Computed values

Compound	Case	Method	Result
intermediate minimum on the potential energy surface for the gas-phase ligand exchange SnCl2 + AlH(CH3)2 → SnHCl + Al(CH3)2Cl	in the singlet state, with the new bonds and those yet to be cleaved	ωB97X-D3(BJ)	entropy at 298 K and 1 bar relative to the separated reactants -170.8 J/(mol K); Sn-Al distance (additional bond between the two reactants) 3.11 Å; Sn-Al Mayer bond order (additional bond between the two reactants) 0.18; total Hirshfeld charge on the first reactant's atoms 0.04 e
the product complex of the gas-phase ligand exchange WH3Br2 + SiH4 → WH4Br + SiH3Br	doublet	ωB97X-D3(BJ)	entropy at 298 K and 1 bar relative to the separated reactants -156.0 J/(mol K); W-Si distance (additional bond between the two reactants) 2.48 Å; W-Si Mayer bond order (additional bond between the two reactants) 0.64; W-H distance (additional bond between the two reactants) 1.85 Å; W-H Mayer bond order (additional bond between the two reactants) 0.40; total Hirshfeld charge on the first reactant's atoms -0.11 e